{"formula": "Sr2Au2PAs", "sg": "P-6m2", "case": "-1.2% uniaxial strain along [11-20]", "xc": "r2SCAN", "lattice constant a [Å]": 4.421, "lattice constant c [Å]": 8.540, "density [g/cm³]": 7.821, "mean distance to the nearest neighbour [Å]": 2.786, "shortest distance from Sr to its first shell of neighbours [Å]": 3.283, "longest distance from Sr to its first shell of neighbours [Å]": 3.366}
{"formula": "Ir5Ag", "sg": "P4/mmm", "xc": "PET-OMAD-S (machine-learned potential)", "bulk modulus [GPa]": 284}
{"formula": "Nb3Ru4Ge4", "sg": "Immm", "xc": "SevenNet-l3i5 (machine-learned potential)", "remark": "doubtful: it relaxed to a cell whose proportions differ from the given one's by over 8%", "volume [Å³ per atom]": 15.8}
{"formula": "InAl5P2As4", "sg": "P3m1", "case": "P = 1 GPa", "xc": "HSE06", "lattice constant a [Å]": 3.994, "lattice constant c [Å]": 19.62, "density [g/cm³]": 3.745, "mean distance to the nearest neighbour [Å]": 2.421, "shortest distance from As to its first shell of neighbours [Å]": 2.428, "longest distance from As to its first shell of neighbours [Å]": 2.613}
{"formula": "AgIn4AlSe8", "sg": "P-42m", "xc": "MACE-MPA-0+D3(BJ) (machine-learned potential)", "lowest optical phonon at the zone centre (negative if imaginary) [cm⁻¹]": 35.00}
{"formula": "MnZn3Te2Se2", "sg": "Cmm2", "xc": "HSE06", "remark": "not the ground state", "calculated band gap [eV]": 1.78}
{"formula": "Hf3Fe4Al", "sg": "R-3m", "xc": "r2SCAN", "calculated band gap [eV]": 0.00}
{"formula": "LaTiNO2", "sg": "I212121", "case": "(001) in-plane biaxial strain of +3%, no out-of-plane cell relaxation", "xc": "PBEsol", "energy relative to the unstrained cell [meV/atom]": 29.41, "mean in-plane stress, positive in tension [GPa]": 12.39}